First-principles data

We ran DFT (r2SCAN) on Zn2MnS3 [Cc] and found that its average on-site IFC (Zn) is 107 N/m, its average on-site IFC (Mn) is 118 N/m and its average on-site IFC (S) is 147 N/m.
When electrons as charge carriers in B2AsP [I-42d, no. 122] is calculated with r2SCAN with spin–orbit coupling, the thermopower S with 1e+18 carriers/cm³ at 600 K is -598 μV K⁻¹, the thermopower S with 1e+19 carriers/cm³ at 600 K is -402 μV K⁻¹, the thermopower S with 1e+20 carriers/cm³ at 600 K is -217 μV K⁻¹ and the thermopower S with 1e+21 carriers/cm³ at 600 K is -79 μV K⁻¹.